DFT results

We ran ωB97M-V/SMD//B3LYP-D4 with no outer waters on [Cd(C2H5O7P2)(H2O)4]⁻(aq) (octahedral, singlet, ligand bound by 2 phosphoryl O, protonated at alcohol O and phosphoryl O; ligand, in any protonation state: 1-hydroxyethane-1,1-diphosphonate) and found that its lowest Wiberg bond order from Cd to the ligand's phosphoryl O is 0.11, its highest Wiberg bond order from Cd to the ligand's phosphoryl O is 0.14, its lowest Cd–O(H2O) WBI is 0.10 and its maximum Cd–OH₂ Wiberg bond index is 0.11.